Formula; Method; Remark; Eth (thermochemical, 0 K) [eV]
the gas-phase dissociative ionization e⁻ + AuMe2(PMe3) → AuMe(PMe3)⁺ + CH3 + 2 e⁻; r²SCAN-D4//ωB97X-D3(BJ); not checked against measurements; 7.82
gas-phase dissociative ionization e⁻ + MoO(OEt) → MoO + OEt⁺ (rearranged) + 2 e⁻; PBE0-D3(BJ)//ωB97X-D3(BJ); not checked against measurements; 10.73